Calculated properties

When LaSc₃Te₆ [#11] (temperature: 300, mass of: Te, mass: 32.0) is calculated with Boltzmann equation in r2SCAN+rVV10, with Te's mass set to 32, the share of the lattice thermal conductivity that is tunnelling between modes at 300 K by the Boltzmann equation in r2SCAN, with one element's mass changed is 9.77 %, the share of the heat-carrying phonons' scattering that is by four-phonon collisions at 300 K by the Boltzmann equation in r2SCAN, with one element's mass changed is 5.3 %, the free path beyond which half of the heat is carried at 300 K by the Boltzmann equation in r2SCAN, with one element's mass changed is 28.4 nm, the lattice thermal conductivity along a at 300 K by the Boltzmann equation in r2SCAN, with one element's mass changed is 1.32 W/(m K), the lattice thermal conductivity along b at 300 K by the Boltzmann equation in r2SCAN, with one element's mass changed is 3.20 W/(m K) and the lattice thermal conductivity along c at 300 K by the Boltzmann equation in r2SCAN, with one element's mass changed is 2.04 W/(m K).
When wurtzite magnesium telluride (temperature: 300, mass of: Mg, mass: 127.6) is calculated with Boltzmann equation in r2SCAN+rVV10, with Mg's mass set to 127.6, the share of the lattice thermal conductivity that is tunnelling between modes at 300 K by the Boltzmann equation in r2SCAN, with one element's mass changed is 0.51 %, the share of the heat-carrying phonons' scattering that is by four-phonon collisions at 300 K by the Boltzmann equation in r2SCAN, with one element's mass changed is 20.2 %, the free path beyond which half of the heat is carried at 300 K by the Boltzmann equation in r2SCAN, with one element's mass changed is 114.4 nm, the lattice thermal conductivity along a at 300 K by the Boltzmann equation in r2SCAN, with one element's mass changed is 7.35 W/(m K), the lattice thermal conductivity along b at 300 K by the Boltzmann equation in r2SCAN, with one element's mass changed is 7.35 W/(m K) and the lattice thermal conductivity along c at 300 K by the Boltzmann equation in r2SCAN, with one element's mass changed is 7.68 W/(m K).
We ran Boltzmann equation in r2SCAN, with Si's mass set to 73 on AlSiCN [#31] (temperature: 300, mass of: Si, mass: 73.0) and found that its share of the lattice thermal conductivity that is tunnelling between modes at 300 K by the Boltzmann equation in r2SCAN, with one element's mass changed is 0.03 %, its share of the heat-carrying phonons' scattering that is by four-phonon collisions at 300 K by the Boltzmann equation in r2SCAN, with one element's mass changed is 1.4 %, its free path beyond which half of the heat is carried at 300 K by the Boltzmann equation in r2SCAN, with one element's mass changed is 542.4 nm, its lattice thermal conductivity along a at 300 K by the Boltzmann equation in r2SCAN, with one element's mass changed is 234.79 W/(m K), its lattice thermal conductivity along b at 300 K by the Boltzmann equation in r2SCAN, with one element's mass changed is 160.26 W/(m K) and its lattice thermal conductivity along c at 300 K by the Boltzmann equation in r2SCAN, with one element's mass changed is 183.08 W/(m K).
We ran Boltzmann equation in r2SCAN, with Ca's mass set to 207.2 on CaPbTe2 [R-3m] (temperature: 300, mass of: Ca, mass: 207.2) and found that its share of the lattice thermal conductivity that is tunnelling between modes at 300 K by the Boltzmann equation in r2SCAN, with one element's mass changed is 6.36 %, its share of the heat-carrying phonons' scattering that is by four-phonon collisions at 300 K by the Boltzmann equation in r2SCAN, with one element's mass changed is 15.0 %, its free path beyond which half of the heat is carried at 300 K by the Boltzmann equation in r2SCAN, with one element's mass changed is 14.2 nm, its lattice thermal conductivity along a at 300 K by the Boltzmann equation in r2SCAN, with one element's mass changed is 1.73 W/(m K), its lattice thermal conductivity along b at 300 K by the Boltzmann equation in r2SCAN, with one element's mass changed is 1.73 W/(m K) and its lattice thermal conductivity along c at 300 K by the Boltzmann equation in r2SCAN, with one element's mass changed is 1.85 W/(m K).
We ran Boltzmann equation in r2SCAN, with Ru's mass set to 55.8 on RuSi₂ [#64] (temperature: 300, mass of: Ru, mass: 55.8) and found that its share of the lattice thermal conductivity that is tunnelling between modes at 300 K by the Boltzmann equation in r2SCAN, with one element's mass changed is 2.76 %, its share of the heat-carrying phonons' scattering that is by four-phonon collisions at 300 K by the Boltzmann equation in r2SCAN, with one element's mass changed is 2.6 %, its free path beyond which half of the heat is carried at 300 K by the Boltzmann equation in r2SCAN, with one element's mass changed is 53.5 nm, its lattice thermal conductivity along a at 300 K by the Boltzmann equation in r2SCAN, with one element's mass changed is 23.40 W/(m K), its lattice thermal conductivity along b at 300 K by the Boltzmann equation in r2SCAN, with one element's mass changed is 25.36 W/(m K) and its lattice thermal conductivity along c at 300 K by the Boltzmann equation in r2SCAN, with one element's mass changed is 24.11 W/(m K).
When AgMg2GaSe4 [I-42m] (temperature: 300, mass of: Ag, mass: 63.5) is calculated with Boltzmann equation in r2SCAN, with Ag's mass set to 63.5, the share of the lattice thermal conductivity that is tunnelling between modes at 300 K by the Boltzmann equation in r2SCAN, with one element's mass changed is 3.37 %, the share of the heat-carrying phonons' scattering that is by four-phonon collisions at 300 K by the Boltzmann equation in r2SCAN, with one element's mass changed is 23.5 %, the free path beyond which half of the heat is carried at 300 K by the Boltzmann equation in r2SCAN, with one element's mass changed is 62.3 nm, the lattice thermal conductivity along a at 300 K by the Boltzmann equation in r2SCAN, with one element's mass changed is 3.18 W/(m K), the lattice thermal conductivity along b at 300 K by the Boltzmann equation in r2SCAN, with one element's mass changed is 3.18 W/(m K) and the lattice thermal conductivity along c at 300 K by the Boltzmann equation in r2SCAN, with one element's mass changed is 3.21 W/(m K).
When ZnBeSe₂ [#122] (temperature: 300, grain: 20, mass of: Zn, mass: 200.6) is calculated with Boltzmann equation in r2SCAN, with Zn's mass set to 200.6, the share of the lattice thermal conductivity that is tunnelling between modes at 300 K by the Boltzmann equation in r2SCAN, with one element's mass changed is 0.82 %, the share of the heat-carrying phonons' scattering that is by four-phonon collisions at 300 K by the Boltzmann equation in r2SCAN, with one element's mass changed is 7.6 %, the free path beyond which half of the heat is carried at 300 K by the Boltzmann equation in r2SCAN, with one element's mass changed is 289.6 nm, the lattice thermal conductivity along a at 300 K by the Boltzmann equation in r2SCAN, with one element's mass changed is 9.01 W/(m K), the lattice thermal conductivity along b at 300 K by the Boltzmann equation in r2SCAN, with one element's mass changed is 9.01 W/(m K) and the lattice thermal conductivity along c at 300 K by the Boltzmann equation in r2SCAN, with one element's mass changed is 9.10 W/(m K).
When MgCd₄Se₅ [#82] (temperature: 300, mass of: Mg, mass: 112.4) is calculated with Boltzmann equation in r2SCAN+rVV10, with Mg's mass set to 112.4, the share of the lattice thermal conductivity that is tunnelling between modes at 300 K by the Boltzmann equation in r2SCAN, with one element's mass changed is 2.41 %, the share of the heat-carrying phonons' scattering that is by four-phonon collisions at 300 K by the Boltzmann equation in r2SCAN, with one element's mass changed is 34.9 %, the free path beyond which half of the heat is carried at 300 K by the Boltzmann equation in r2SCAN, with one element's mass changed is 168.6 nm, the lattice thermal conductivity along a at 300 K by the Boltzmann equation in r2SCAN, with one element's mass changed is 6.71 W/(m K), the lattice thermal conductivity along b at 300 K by the Boltzmann equation in r2SCAN, with one element's mass changed is 6.71 W/(m K) and the lattice thermal conductivity along c at 300 K by the Boltzmann equation in r2SCAN, with one element's mass changed is 5.57 W/(m K).
When orthorhombic CaHfO3 [Pnma] (temperature: 300, mass of: Hf, mass: 47.9) is calculated with Boltzmann equation in r2SCAN, with Hf's mass set to 47.9, the share of the lattice thermal conductivity that is tunnelling between modes at 300 K by the Boltzmann equation in r2SCAN, with one element's mass changed is 12.93 %, the share of the heat-carrying phonons' scattering that is by four-phonon collisions at 300 K by the Boltzmann equation in r2SCAN, with one element's mass changed is 14.8 %, the free path beyond which half of the heat is carried at 300 K by the Boltzmann equation in r2SCAN, with one element's mass changed is 18.4 nm, the lattice thermal conductivity along a at 300 K by the Boltzmann equation in r2SCAN, with one element's mass changed is 5.54 W/(m K), the lattice thermal conductivity along b at 300 K by the Boltzmann equation in r2SCAN, with one element's mass changed is 6.60 W/(m K) and the lattice thermal conductivity along c at 300 K by the Boltzmann equation in r2SCAN, with one element's mass changed is 6.38 W/(m K).
When MgCdTe2 [P-4m2] (temperature: 300, mass of: Cd, mass: 24.3) is calculated with Boltzmann equation in r2SCAN+rVV10, with Cd's mass set to 24.3, the share of the lattice thermal conductivity that is tunnelling between modes at 300 K by the Boltzmann equation in r2SCAN, with one element's mass changed is 0.56 %, the share of the heat-carrying phonons' scattering that is by four-phonon collisions at 300 K by the Boltzmann equation in r2SCAN, with one element's mass changed is 21.4 %, the free path beyond which half of the heat is carried at 300 K by the Boltzmann equation in r2SCAN, with one element's mass changed is 159.9 nm, the lattice thermal conductivity along a at 300 K by the Boltzmann equation in r2SCAN, with one element's mass changed is 9.29 W/(m K), the lattice thermal conductivity along b at 300 K by the Boltzmann equation in r2SCAN, with one element's mass changed is 9.29 W/(m K) and the lattice thermal conductivity along c at 300 K by the Boltzmann equation in r2SCAN, with one element's mass changed is 9.30 W/(m K).
We ran Boltzmann equation in r2SCAN+rVV10, with Cu's mass set to 6.9 on orthorhombic copper cadmium germanium sulfide (temperature: 300, mass of: Cu, mass: 6.9) and found that its share of the lattice thermal conductivity that is tunnelling between modes at 300 K by the Boltzmann equation in r2SCAN, with one element's mass changed is 1.92 %, its share of the heat-carrying phonons' scattering that is by four-phonon collisions at 300 K by the Boltzmann equation in r2SCAN, with one element's mass changed is 12.7 %, its free path beyond which half of the heat is carried at 300 K by the Boltzmann equation in r2SCAN, with one element's mass changed is 128.1 nm, its lattice thermal conductivity along a at 300 K by the Boltzmann equation in r2SCAN, with one element's mass changed is 6.39 W/(m K), its lattice thermal conductivity along b at 300 K by the Boltzmann equation in r2SCAN, with one element's mass changed is 4.63 W/(m K) and its lattice thermal conductivity along c at 300 K by the Boltzmann equation in r2SCAN, with one element's mass changed is 5.84 W/(m K).
When Li2PtO2 [Immm] (temperature: 300, mass of: Li, mass: 23.0) is calculated with Boltzmann equation in r2SCAN, with Li's mass set to 23, the share of the lattice thermal conductivity that is tunnelling between modes at 300 K by the Boltzmann equation in r2SCAN, with one element's mass changed is 2.34 %, the share of the heat-carrying phonons' scattering that is by four-phonon collisions at 300 K by the Boltzmann equation in r2SCAN, with one element's mass changed is 19.3 %, the free path beyond which half of the heat is carried at 300 K by the Boltzmann equation in r2SCAN, with one element's mass changed is 16.6 nm, the lattice thermal conductivity along a at 300 K by the Boltzmann equation in r2SCAN, with one element's mass changed is 16.01 W/(m K), the lattice thermal conductivity along b at 300 K by the Boltzmann equation in r2SCAN, with one element's mass changed is 8.32 W/(m K) and the lattice thermal conductivity along c at 300 K by the Boltzmann equation in r2SCAN, with one element's mass changed is 6.57 W/(m K).
We ran Boltzmann equation in r2SCAN, with Sb's mass set to 248 on Sr₂Ca₂Sb₂O [#139] (temperature: 300, mass of: Sb, mass: 248.0) and found that its share of the lattice thermal conductivity that is tunnelling between modes at 300 K by the Boltzmann equation in r2SCAN, with one element's mass changed is 3.46 %, its share of the heat-carrying phonons' scattering that is by four-phonon collisions at 300 K by the Boltzmann equation in r2SCAN, with one element's mass changed is 11.9 %, its free path beyond which half of the heat is carried at 300 K by the Boltzmann equation in r2SCAN, with one element's mass changed is 31.7 nm, its lattice thermal conductivity along a at 300 K by the Boltzmann equation in r2SCAN, with one element's mass changed is 3.87 W/(m K), its lattice thermal conductivity along b at 300 K by the Boltzmann equation in r2SCAN, with one element's mass changed is 3.87 W/(m K) and its lattice thermal conductivity along c at 300 K by the Boltzmann equation in r2SCAN, with one element's mass changed is 1.70 W/(m K).
We ran Boltzmann equation in r2SCAN, with Be's mass set to 40 on BeB₂C₂ [#59] (temperature: 300, grain: 20, mass of: Be, mass: 40.0) and found that its share of the lattice thermal conductivity that is tunnelling between modes at 300 K by the Boltzmann equation in r2SCAN, with one element's mass changed is 1.19 %, its share of the heat-carrying phonons' scattering that is by four-phonon collisions at 300 K by the Boltzmann equation in r2SCAN, with one element's mass changed is 3.5 %, its free path beyond which half of the heat is carried at 300 K by the Boltzmann equation in r2SCAN, with one element's mass changed is 28.8 nm, its lattice thermal conductivity along a at 300 K by the Boltzmann equation in r2SCAN, with one element's mass changed is 64.46 W/(m K), its lattice thermal conductivity along b at 300 K by the Boltzmann equation in r2SCAN, with one element's mass changed is 32.13 W/(m K) and its lattice thermal conductivity along c at 300 K by the Boltzmann equation in r2SCAN, with one element's mass changed is 60.49 W/(m K).
We ran Boltzmann equation in r2SCAN, with Nd's mass set to 45 on NdHfSbO₆ [#149] (temperature: 300, grain: 20, mass of: Nd, mass: 45.0) and found that its share of the lattice thermal conductivity that is tunnelling between modes at 300 K by the Boltzmann equation in r2SCAN, with one element's mass changed is 3.15 %, its share of the heat-carrying phonons' scattering that is by four-phonon collisions at 300 K by the Boltzmann equation in r2SCAN, with one element's mass changed is 3.4 %, its free path beyond which half of the heat is carried at 300 K by the Boltzmann equation in r2SCAN, with one element's mass changed is 45.6 nm, its lattice thermal conductivity along a at 300 K by the Boltzmann equation in r2SCAN, with one element's mass changed is 8.80 W/(m K), its lattice thermal conductivity along b at 300 K by the Boltzmann equation in r2SCAN, with one element's mass changed is 8.80 W/(m K) and its lattice thermal conductivity along c at 300 K by the Boltzmann equation in r2SCAN, with one element's mass changed is 6.02 W/(m K).
When Sr₂Bi₂S₅ [#164] (temperature: 300, mass of: S, mass: 79.0) is calculated with Boltzmann equation in r2SCAN+rVV10, with S's mass set to 79, the share of the lattice thermal conductivity that is tunnelling between modes at 300 K by the Boltzmann equation in r2SCAN, with one element's mass changed is 11.48 %, the share of the heat-carrying phonons' scattering that is by four-phonon collisions at 300 K by the Boltzmann equation in r2SCAN, with one element's mass changed is 9.1 %, the free path beyond which half of the heat is carried at 300 K by the Boltzmann equation in r2SCAN, with one element's mass changed is 12.7 nm, the lattice thermal conductivity along a at 300 K by the Boltzmann equation in r2SCAN, with one element's mass changed is 2.58 W/(m K), the lattice thermal conductivity along b at 300 K by the Boltzmann equation in r2SCAN, with one element's mass changed is 2.58 W/(m K) and the lattice thermal conductivity along c at 300 K by the Boltzmann equation in r2SCAN, with one element's mass changed is 0.74 W/(m K).
When CuGa₅Se₈ [#111] (temperature: 300, mass of: Ga, mass: 114.8) is calculated with Boltzmann equation in r2SCAN, with Ga's mass set to 114.8, the share of the lattice thermal conductivity that is tunnelling between modes at 300 K by the Boltzmann equation in r2SCAN, with one element's mass changed is 2.00 %, the share of the heat-carrying phonons' scattering that is by four-phonon collisions at 300 K by the Boltzmann equation in r2SCAN, with one element's mass changed is 10.0 %, the free path beyond which half of the heat is carried at 300 K by the Boltzmann equation in r2SCAN, with one element's mass changed is 94.2 nm, the lattice thermal conductivity along a at 300 K by the Boltzmann equation in r2SCAN, with one element's mass changed is 7.49 W/(m K), the lattice thermal conductivity along b at 300 K by the Boltzmann equation in r2SCAN, with one element's mass changed is 7.49 W/(m K) and the lattice thermal conductivity along c at 300 K by the Boltzmann equation in r2SCAN, with one element's mass changed is 4.62 W/(m K).
When HgGa₄Sb₄Te [#160] (temperature: 300, mass of: Hg, mass: 63.9) is calculated with Boltzmann equation in r2SCAN+rVV10, with Hg's mass set to 63.9, the share of the lattice thermal conductivity that is tunnelling between modes at 300 K by the Boltzmann equation in r2SCAN, with one element's mass changed is 3.36 %, the share of the heat-carrying phonons' scattering that is by four-phonon collisions at 300 K by the Boltzmann equation in r2SCAN, with one element's mass changed is 26.5 %, the free path beyond which half of the heat is carried at 300 K by the Boltzmann equation in r2SCAN, with one element's mass changed is 23.2 nm, the lattice thermal conductivity along a at 300 K by the Boltzmann equation in r2SCAN, with one element's mass changed is 4.99 W/(m K), the lattice thermal conductivity along b at 300 K by the Boltzmann equation in r2SCAN, with one element's mass changed is 4.99 W/(m K) and the lattice thermal conductivity along c at 300 K by the Boltzmann equation in r2SCAN, with one element's mass changed is 1.94 W/(m K).
We ran Boltzmann equation in r2SCAN+rVV10, with Se's mass set to 32.1 on HfSe3 [P21/m] (temperature: 300, mass of: Se, mass: 32.1) and found that its share of the lattice thermal conductivity that is tunnelling between modes at 300 K by the Boltzmann equation in r2SCAN, with one element's mass changed is 1.82 %, its share of the heat-carrying phonons' scattering that is by four-phonon collisions at 300 K by the Boltzmann equation in r2SCAN, with one element's mass changed is 10.3 %, its free path beyond which half of the heat is carried at 300 K by the Boltzmann equation in r2SCAN, with one element's mass changed is 58.3 nm, its lattice thermal conductivity along a at 300 K by the Boltzmann equation in r2SCAN, with one element's mass changed is 6.31 W/(m K), its lattice thermal conductivity along b at 300 K by the Boltzmann equation in r2SCAN, with one element's mass changed is 13.22 W/(m K) and its lattice thermal conductivity along c at 300 K by the Boltzmann equation in r2SCAN, with one element's mass changed is 1.15 W/(m K).
We ran Boltzmann equation in r2SCAN, with Ca's mass set to 137.3 on CaTi(BO3)2 [R-3] (temperature: 300, mass of: Ca, mass: 137.3) and found that its share of the lattice thermal conductivity that is tunnelling between modes at 300 K by the Boltzmann equation in r2SCAN, with one element's mass changed is 4.30 %, its share of the heat-carrying phonons' scattering that is by four-phonon collisions at 300 K by the Boltzmann equation in r2SCAN, with one element's mass changed is 6.6 %, its free path beyond which half of the heat is carried at 300 K by the Boltzmann equation in r2SCAN, with one element's mass changed is 41.4 nm, its lattice thermal conductivity along a at 300 K by the Boltzmann equation in r2SCAN, with one element's mass changed is 7.93 W/(m K), its lattice thermal conductivity along b at 300 K by the Boltzmann equation in r2SCAN, with one element's mass changed is 7.93 W/(m K) and its lattice thermal conductivity along c at 300 K by the Boltzmann equation in r2SCAN, with one element's mass changed is 5.24 W/(m K).
When CaAl₂O₄ (calcium monoaluminate) [#227] (temperature: 300, mass of: Ca, mass: 112.4) is calculated with Boltzmann equation in r2SCAN, with Ca's mass set to 112.4, the share of the lattice thermal conductivity that is tunnelling between modes at 300 K by the Boltzmann equation in r2SCAN, with one element's mass changed is 13.00 %, the share of the heat-carrying phonons' scattering that is by four-phonon collisions at 300 K by the Boltzmann equation in r2SCAN, with one element's mass changed is 3.0 %, the free path beyond which half of the heat is carried at 300 K by the Boltzmann equation in r2SCAN, with one element's mass changed is 27.6 nm, the lattice thermal conductivity along a at 300 K by the Boltzmann equation in r2SCAN, with one element's mass changed is 6.50 W/(m K), the lattice thermal conductivity along b at 300 K by the Boltzmann equation in r2SCAN, with one element's mass changed is 6.50 W/(m K) and the lattice thermal conductivity along c at 300 K by the Boltzmann equation in r2SCAN, with one element's mass changed is 6.50 W/(m K).
When AgAlTe₂ (silver aluminum ditelluride) [#122] (temperature: 300, grain: 20, mass of: Ag, mass: 63.5) is calculated with Boltzmann equation in r2SCAN, with Ag's mass set to 63.5, the share of the lattice thermal conductivity that is tunnelling between modes at 300 K by the Boltzmann equation in r2SCAN, with one element's mass changed is 4.00 %, the share of the heat-carrying phonons' scattering that is by four-phonon collisions at 300 K by the Boltzmann equation in r2SCAN, with one element's mass changed is 27.0 %, the free path beyond which half of the heat is carried at 300 K by the Boltzmann equation in r2SCAN, with one element's mass changed is 62.1 nm, the lattice thermal conductivity along a at 300 K by the Boltzmann equation in r2SCAN, with one element's mass changed is 2.46 W/(m K), the lattice thermal conductivity along b at 300 K by the Boltzmann equation in r2SCAN, with one element's mass changed is 2.46 W/(m K) and the lattice thermal conductivity along c at 300 K by the Boltzmann equation in r2SCAN, with one element's mass changed is 2.18 W/(m K).
We ran Boltzmann equation in r2SCAN, with S's mass set to 121.8 on CdGaSbS [#160] (temperature: 300, mass of: S, mass: 121.8) and found that its share of the lattice thermal conductivity that is tunnelling between modes at 300 K by the Boltzmann equation in r2SCAN, with one element's mass changed is 0.68 %, its share of the heat-carrying phonons' scattering that is by four-phonon collisions at 300 K by the Boltzmann equation in r2SCAN, with one element's mass changed is 15.7 %, its free path beyond which half of the heat is carried at 300 K by the Boltzmann equation in r2SCAN, with one element's mass changed is 64.8 nm, its lattice thermal conductivity along a at 300 K by the Boltzmann equation in r2SCAN, with one element's mass changed is 8.36 W/(m K), its lattice thermal conductivity along b at 300 K by the Boltzmann equation in r2SCAN, with one element's mass changed is 8.36 W/(m K) and its lattice thermal conductivity along c at 300 K by the Boltzmann equation in r2SCAN, with one element's mass changed is 7.17 W/(m K).
We ran Boltzmann equation in r2SCAN, with O's mass set to 1 on 9R perovskite barium metasilicate (temperature: 300, mass of: O, mass: 1.0) and found that its share of the lattice thermal conductivity that is tunnelling between modes at 300 K by the Boltzmann equation in r2SCAN, with one element's mass changed is 2.82 %, its share of the heat-carrying phonons' scattering that is by four-phonon collisions at 300 K by the Boltzmann equation in r2SCAN, with one element's mass changed is 5.7 %, its free path beyond which half of the heat is carried at 300 K by the Boltzmann equation in r2SCAN, with one element's mass changed is 95.1 nm, its lattice thermal conductivity along a at 300 K by the Boltzmann equation in r2SCAN, with one element's mass changed is 7.62 W/(m K), its lattice thermal conductivity along b at 300 K by the Boltzmann equation in r2SCAN, with one element's mass changed is 7.62 W/(m K) and its lattice thermal conductivity along c at 300 K by the Boltzmann equation in r2SCAN, with one element's mass changed is 12.05 W/(m K).
We ran Boltzmann equation in r2SCAN+rVV10, with P's mass set to 74.9 on PSe₂ [#4] (temperature: 300, mass of: P, mass: 74.9) and found that its share of the lattice thermal conductivity that is tunnelling between modes at 300 K by the Boltzmann equation in r2SCAN, with one element's mass changed is 8.00 %, its share of the heat-carrying phonons' scattering that is by four-phonon collisions at 300 K by the Boltzmann equation in r2SCAN, with one element's mass changed is 7.0 %, its free path beyond which half of the heat is carried at 300 K by the Boltzmann equation in r2SCAN, with one element's mass changed is 19.7 nm, its lattice thermal conductivity along a at 300 K by the Boltzmann equation in r2SCAN, with one element's mass changed is 0.92 W/(m K), its lattice thermal conductivity along b at 300 K by the Boltzmann equation in r2SCAN, with one element's mass changed is 0.64 W/(m K) and its lattice thermal conductivity along c at 300 K by the Boltzmann equation in r2SCAN, with one element's mass changed is 0.91 W/(m K).
We ran Boltzmann equation in r2SCAN, with Sr's mass set to 138.9 on double perovskite Sr₂LuBiO₆ (temperature: 300, mass of: Sr, mass: 138.9) and found that its share of the lattice thermal conductivity that is tunnelling between modes at 300 K by the Boltzmann equation in r2SCAN, with one element's mass changed is 9.70 %, its share of the heat-carrying phonons' scattering that is by four-phonon collisions at 300 K by the Boltzmann equation in r2SCAN, with one element's mass changed is 9.6 %, its free path beyond which half of the heat is carried at 300 K by the Boltzmann equation in r2SCAN, with one element's mass changed is 52.5 nm, its lattice thermal conductivity along a at 300 K by the Boltzmann equation in r2SCAN, with one element's mass changed is 3.66 W/(m K), its lattice thermal conductivity along b at 300 K by the Boltzmann equation in r2SCAN, with one element's mass changed is 3.78 W/(m K) and its lattice thermal conductivity along c at 300 K by the Boltzmann equation in r2SCAN, with one element's mass changed is 3.81 W/(m K).
When Ac₃InS₆ [#36] (temperature: 300, mass of: Ac, mass: 88.9) is calculated with Boltzmann equation in r2SCAN+rVV10, with Ac's mass set to 88.9, the share of the lattice thermal conductivity that is tunnelling between modes at 300 K by the Boltzmann equation in r2SCAN, with one element's mass changed is 5.81 %, the share of the heat-carrying phonons' scattering that is by four-phonon collisions at 300 K by the Boltzmann equation in r2SCAN, with one element's mass changed is 4.8 %, the free path beyond which half of the heat is carried at 300 K by the Boltzmann equation in r2SCAN, with one element's mass changed is 74.3 nm, the lattice thermal conductivity along a at 300 K by the Boltzmann equation in r2SCAN, with one element's mass changed is 3.24 W/(m K), the lattice thermal conductivity along b at 300 K by the Boltzmann equation in r2SCAN, with one element's mass changed is 2.98 W/(m K) and the lattice thermal conductivity along c at 300 K by the Boltzmann equation in r2SCAN, with one element's mass changed is 3.97 W/(m K).
We ran Boltzmann equation in r2SCAN, with Pb's mass set to 118.7 on Mg2PbSiP4 [I-4] (temperature: 300, mass of: Pb, mass: 118.7) and found that its share of the lattice thermal conductivity that is tunnelling between modes at 300 K by the Boltzmann equation in r2SCAN, with one element's mass changed is 0.70 %, its share of the heat-carrying phonons' scattering that is by four-phonon collisions at 300 K by the Boltzmann equation in r2SCAN, with one element's mass changed is 6.4 %, its free path beyond which half of the heat is carried at 300 K by the Boltzmann equation in r2SCAN, with one element's mass changed is 195.5 nm, its lattice thermal conductivity along a at 300 K by the Boltzmann equation in r2SCAN, with one element's mass changed is 14.10 W/(m K), its lattice thermal conductivity along b at 300 K by the Boltzmann equation in r2SCAN, with one element's mass changed is 14.10 W/(m K) and its lattice thermal conductivity along c at 300 K by the Boltzmann equation in r2SCAN, with one element's mass changed is 13.40 W/(m K).
We ran Boltzmann equation in r2SCAN, with K's mass set to 85.5 on K₂HgSnSe₄ [#121] (temperature: 300, mass of: K, mass: 85.5) and found that its share of the lattice thermal conductivity that is tunnelling between modes at 300 K by the Boltzmann equation in r2SCAN, with one element's mass changed is 16.23 %, its share of the heat-carrying phonons' scattering that is by four-phonon collisions at 300 K by the Boltzmann equation in r2SCAN, with one element's mass changed is 19.4 %, its free path beyond which half of the heat is carried at 300 K by the Boltzmann equation in r2SCAN, with one element's mass changed is 9.1 nm, its lattice thermal conductivity along a at 300 K by the Boltzmann equation in r2SCAN, with one element's mass changed is 0.42 W/(m K), its lattice thermal conductivity along b at 300 K by the Boltzmann equation in r2SCAN, with one element's mass changed is 0.42 W/(m K) and its lattice thermal conductivity along c at 300 K by the Boltzmann equation in r2SCAN, with one element's mass changed is 0.97 W/(m K).
We ran Boltzmann equation in r2SCAN+rVV10, with H's mass set to 79.9 on LaHI₂ [#194] (temperature: 300, mass of: H, mass: 79.9) and found that its share of the lattice thermal conductivity that is tunnelling between modes at 300 K by the Boltzmann equation in r2SCAN, with one element's mass changed is 1.39 %, its share of the heat-carrying phonons' scattering that is by four-phonon collisions at 300 K by the Boltzmann equation in r2SCAN, with one element's mass changed is 6.4 %, its free path beyond which half of the heat is carried at 300 K by the Boltzmann equation in r2SCAN, with one element's mass changed is 26.0 nm, its lattice thermal conductivity along a at 300 K by the Boltzmann equation in r2SCAN, with one element's mass changed is 4.31 W/(m K), its lattice thermal conductivity along b at 300 K by the Boltzmann equation in r2SCAN, with one element's mass changed is 4.31 W/(m K) and its lattice thermal conductivity along c at 300 K by the Boltzmann equation in r2SCAN, with one element's mass changed is 0.86 W/(m K).
When LiNbO3-type MgTiO3 [R3c] (temperature: 300, mass of: Ti, mass: 92.9) is calculated with Boltzmann equation in r2SCAN, with Ti's mass set to 92.9, the share of the lattice thermal conductivity that is tunnelling between modes at 300 K by the Boltzmann equation in r2SCAN, with one element's mass changed is 3.00 %, the share of the heat-carrying phonons' scattering that is by four-phonon collisions at 300 K by the Boltzmann equation in r2SCAN, with one element's mass changed is 4.0 %, the free path beyond which half of the heat is carried at 300 K by the Boltzmann equation in r2SCAN, with one element's mass changed is 54.9 nm, the lattice thermal conductivity along a at 300 K by the Boltzmann equation in r2SCAN, with one element's mass changed is 11.15 W/(m K), the lattice thermal conductivity along b at 300 K by the Boltzmann equation in r2SCAN, with one element's mass changed is 11.15 W/(m K) and the lattice thermal conductivity along c at 300 K by the Boltzmann equation in r2SCAN, with one element's mass changed is 11.58 W/(m K).
When stannite-type Cu₂CdGeTe₄ (temperature: 300, mass of: Cd, mass: 9.0) is calculated with Boltzmann equation in r2SCAN+rVV10, with Cd's mass set to 9, the share of the lattice thermal conductivity that is tunnelling between modes at 300 K by the Boltzmann equation in r2SCAN, with one element's mass changed is 1.19 %, the share of the heat-carrying phonons' scattering that is by four-phonon collisions at 300 K by the Boltzmann equation in r2SCAN, with one element's mass changed is 17.8 %, the free path beyond which half of the heat is carried at 300 K by the Boltzmann equation in r2SCAN, with one element's mass changed is 107.9 nm, the lattice thermal conductivity along a at 300 K by the Boltzmann equation in r2SCAN, with one element's mass changed is 7.14 W/(m K), the lattice thermal conductivity along b at 300 K by the Boltzmann equation in r2SCAN, with one element's mass changed is 7.14 W/(m K) and the lattice thermal conductivity along c at 300 K by the Boltzmann equation in r2SCAN, with one element's mass changed is 5.36 W/(m K).